{"formula": "D019 WIr3", "xc": "optB88-vdW", "ΔEf [eV/atom]": -0.35}
{"formula": "Li4NF", "sg": "No. 166", "xc": "PBEsol", "cell volume per atom [A^3/atom]": 9.9}
{"formula": "Zn4SeS2Te", "sg": "No. 82", "case": "+2% biaxial strain in (100), no Poisson relaxation", "xc": "r²SCAN", "minimum optical phonon frequency ω_min at the Γ point (imaginary modes negative) [cm⁻¹]": 75.65, "mean clamped-ion dielectric constant": 6.375, "directionally averaged long-wavelength refractive index": 2.525}
{"formula": "Ba3LaO4", "sg": "No. 12", "case": "(001) biaxial strain, ε = -3%", "xc": "r²SCAN", "mean density of states in a window of roughly ±0.2 eV centred on EF [states/eV per atom]": 0.222, "strain energy per atom [meV/atom]": 18.89, "mean in-plane normal stress in the tension-positive convention [GPa]": -5.315}
{"formula": "half-Heusler ZrRhBi", "case": "(001) biaxial strain, ε = -1%", "xc": "RS-DDH", "theoretical direct gap Eg,dir [eV]": 1.518}
{"formula": "Cu3Se2", "sg": "No. 155", "xc": "WC", "ΔEf [eV/atom]": -0.02, "experimental value": "Cu3Se2 (P-421m): formation enthalpy -96.8 kJ/mol (298.15 K, mean of direct synthesis calorimetry and electrochemical cell results)"}
{"formula": "Cs2GeF2Cl4", "sg": "No. 139", "case": "+3% biaxial strain in (001), no Poisson relaxation", "xc": "SevenNet-l3i5 (machine-learned potential)", "strain energy per atom [meV/atom]": 2.396, "mean in-plane normal stress in the tension-positive convention [GPa]": 0.394}
{"formula": "β-MoB", "case": "(010) biaxial strain, ε = +1%", "xc": "PBEsol", "minimum optical phonon frequency ω_min at the Γ point (imaginary modes negative) [cm⁻¹]": 201.3}